Calculated properties

V₅Ga (Cmmm) was studied in r²SCAN+rVV10, where its mean atomic volume equals 13.3 Å³ per atom.

Within r²SCAN, AuNbF6 (Fm-3m) is found to have a mean atomic volume of 21.1 Å³ per atom.